IrH(CO)2 adsorbed on Ir(111)
functional: rev-vdW-DF2
shortest bond from adsorbate Ir to surface Ir: 2.66 Å
shortest bond from adsorbate H to surface Ir: 1.69 Å
longest Ir-C bond length within the adsorbate: 1.88 Å
C-O bond length within the adsorbate: 1.15 Å
Ir-H bond length within the adsorbate: 1.89 Å